* ScInGaN3 in C2, neutral O interstitial, 36-atom cell, from the pure elements: DFT-LDA (remark: doubtful: it includes the strain energy of another functional's geometry) defect formation enthalpy ΔHf -0.67 eV
* LaAl in Cmcm, no. 63, Sn substitutional on Al (SnAl) (10-fold site), 1 out of 16: r2SCAN meta-GGA electronic density of states near the Fermi level (within about 0.4 eV) 0.655 states/eV per atom
* CsBiSe2 in R-3m, no. 166: PBEsol+D3(BJ) calculated maximum gap around the Fermi energy 0.940 eV, calculated energy gap between occupied and unoccupied states 0.940 eV
* SrNa2SeS in C2/m, no. 12: r2SCAN meta-GGA calculated energy band gap 3.26 eV